{"compound": "calcium copper germanide (CaCu6Ge2)", "space_group": "P4/mmm, tetragonal", "method": "r2SCAN", "spectral extent of optical hyperbolicity [eV]": 0.00, "average imaginary part of the interband relative permittivity (800–2500 nm)": 35}
{"compound": "Os2OCl8", "space_group": "C2/m", "method": "r2SCAN+rVV10", "magnetic moment per atom [μB per atom]": 0.00}